Calculated properties

compound & symmetry & case & theory & result \\
\hline
RbGaMo2O8 & #147 & - & r2SCAN meta-GGA & mean atomic volume 16.7 Å³ per atom \\
Cs2Rb2Al5F19 & #123 & compare: mixture & PBEsol against the same mixture & E(compound) − E(competing-phase mixture) in PBEsol 41 meV per atom \\